formula, case, method, remark, result
gas-phase reaction TaEt → Ta + Et, -, ωB97M(2)//PBE0-D3(BJ), spin-orbit coupling is treated only roughly, bond dissociation enthalpy at 298 K 199.2 kJ/mol
amorphous In-Ga-Zn oxide (In:Ga:Zn = 2:1:1), "In atom (bonded to 6 O; 3.48 Å from the defect) at interstitial H (charge -1; as H on metal; nearest metals Zn at 1.7 Å, In at 2.0 Å, Ga at 2.7 Å, In at 3.2 Å and In at 3.3 Å)", r2SCAN, "such values missed their lab check, which had only other elements; a learned potential made the glass; usually not the lowest form at this charge", quadrupole coupling C_Q of ¹¹⁵In 101 MHz; field-gradient asymmetry η 0.51
gas-phase addition reaction of VOCl3 with N2H4 giving V(NH2NH)(OH)Cl3, -, PBE0-D3(BJ)//ωB97X-D3(BJ), not checked against measurements, reaction enthalpy at 298 K 26.8 kJ/mol
pair of neutral Pd atoms in vacuum, most stable electronic state found within the spin-unrestricted approach, scalar-relativistic r2SCAN, -, net number of unpaired spins (0.35 Å apart) 4; net number of unpaired spins (0.4 Å apart) 4; net number of unpaired spins (0.45 Å apart) 6; net number of unpaired spins (0.5 Å apart) 4; net number of unpaired spins (0.7 Å apart) 0.00; net number of unpaired spins (0.9 Å apart) 2
cubic zinc-blende GaN with 4.17% of the cations substituted by Ca and 4.17% by Si, "fully relaxed Ga44Ca2Si2N48 supercell, one special quasi-random structure", PBEsol, not checked against measurements, energy relative to the wurtzite phase 25.3 meV per formula unit
layered hexagonal (held flat) AlN with Ca on 8.33% of the cation sites and Si on 8.33% of the cation sites, "clamped to the wurtzite phase's (0001) plane at 0% biaxial strain, one quasi-random Al40Ca4Si4N48 cell", PBEsol, not checked against measurements, lattice constant a 3.149 Å; lattice constant c 4.462 Å
bare W(110) slab, "reaction MoOF4 → MoOF3* + F*, A = 1.13 nm², P = 10 Pa", transition-state theory on optB88-vdW//r2SCAN+rVV10, r2SCAN+rVV10 missed its lab check on sticking probabilities; a lower path may exist; other bonds change too; the adsorbed molecule has a nearly broken bond; with estimated vibrations, log10 of the rate constant of the reaction from the adsorbed state in s⁻¹ (250 °C) 11.6
gas-phase reaction InCl3(NCMe) → InCl3 + MeCN, NCMe: acetonitrile, PBE0-D3(BJ), this method missed its lab check, bond dissociation enthalpy at 298 K 85.2 kJ/mol; reaction entropy at 298 K and 1 bar 128 J/(mol K)
clean Mo(110) compared with amorphous SiO2 with an OH density of 4.1 nm⁻², "initial uptake of MoCl5 after the inhibitor pinacolborane (100 Pa; a full layer wherever it stays), at 10 Pa precursor", transition-state theory on r2SCAN+rVV10 (no better than guessing on published processes), "this method missed its lab check on sticking probabilities; first steps on ideal surfaces, not a film's selectivity; one patch of a glass that a learned potential made; the slab has a lower form; this approach missed its lab check on selectivity; uptake on Mo(110) is rough; uptake on SiO2 is rough", log10 of the uptake rate on Mo(110) over that on SiO2 (250 °C) 1.0
α-cristobalite SiO2(101) with 4.9 single silanols per nm², "N atom (in C6H18HfN3; bonded to 2 C and Hf; one of 3 alike) of the adsorbed product of the step O-H* + HfCp(NMe2)3 → O-Hf(NMe2)3* + CpH, coverage 0.61 per nm²", HSE06 ΔSCF on r2SCAN+rVV10 geometries, not checked against measurements; the product may have lower forms, core-level N 1s binding-energy shift (relative to N bonded to 2 C and Hf in gaseous HfCp(NMe2)3) 0.18 eV
Cu(111) (clean surface), "surface Cu atom (bonded to 9 Cu, and to Cl of the adsorbate; level with the adsorbate-free surface's top heavy atom; one of 3 alike) beside reacted SiCl2 (split into ClSi (on Cu) and Cl (on Cu)), surface coverage 1.14 nm⁻²", RPBE ΔSCF on r2SCAN+rVV10 geometries, "its lab check passed, but had no case like this; other products may be lower", "core-level Cu 2p3/2 binding energy (from the Fermi level, calibrated to one measured line) 932.57 eV; core-level Cu 2p3/2 binding-energy shift (relative to the substrate's own line) -0.24 eV"
gas-phase dissociative ionization e⁻ + Si(OH)2(OMe)2 → Si(OH)(OMe)2 + OH⁺ + 2 e⁻, -, ωB97M-V//ωB97X-D3(BJ), not checked against measurements, thermochemical threshold energy at 0 K 18.90 eV